Na2Be2Ni7ScAl12O36 (space group Pm) | DFT-r2SCAN | formation energy: -2.41 eV/atom
Cs4AuInSn3 intermetallic (space group P1) | HSEsol | formation energy: -0.29 eV/atom
FeHgSn2 (space group P1) | DFT-r2SCAN | formation energy: 0.05 eV/atom
AuSbF2 (space group I4/mcm) | r²SCAN+rVV10 | formation energy: -1.37 eV/atom